Calculations on ordered In0.5Al0.5P in P-4m2 (+3% strain applied along the [001] axis) with PBEsol yield a cell parameter a of 3.967 Å, a cell length c of 5.838 Å, a ρ_calc of 3.682 g/cm^3, a nearest-neighbor distance averaged over all atoms of 2.428 Å, a min. P–1NN distance of 2.392 Å and a distance from phosphorus to the furthest atom in its first coordination sphere of 2.537 Å. Measurements on Al (Fm-3m) find a band gap of 0 eV (a metal, no gap). Calculations on aluminum in Fm-3m with HSE06 yield a calculated E_gap of 0.00 eV. With PBEsol+DMFT, we obtain for intermetallic Fe5Ni6Al in Immm (+0.75% strain applied along the [001] axis) a highest long-lived on-site d-electron moment in the paramagnetic (PM) phase of 2.151 Bohr magnetons and a highest instantaneous on-site magnetic moment of the d electrons of 2.538 Bohr magnetons. With PBEsol, we obtain for Ge4S2SeTe in R3m (R3m site ordering, fraction of unlike pairs = 40%) (remark: doubtful: it relaxed to a cell whose proportions differ from the given one's by over 8%) an energy relative to the R3m ordering with 20% unlike pairs of 0.140 meV atom⁻¹.